HSE run on Al2O3 on Al0.25Ga0.75N(0001), Al atom (bonded to 3 N at 1.87 to 1.88 Å and 1 S at 2.25 Å; bonded to the added S; 1.7 Å into the Al0.25Ga0.75N from the interface at the N face (000-1) of Al0.25Ga0.75N) at an N dangling bond (backed by three Al) with S in place of the N (charge 0; 0.7 Å into the Al0.25Ga0.75N from the interface at the N face (000-1) of Al0.25Ga0.75N) in a stack (remark: one small model of the interface; the glass has partly ordered) finished: ground-state IAO charge of Al = 0.96 e